{"compound": "Mg5Zn7Ge6O24", "space_group": "P1", "method": "DD-RSH-CAM+SOC", "calculated VBM–CBM gap [eV]": 6.91}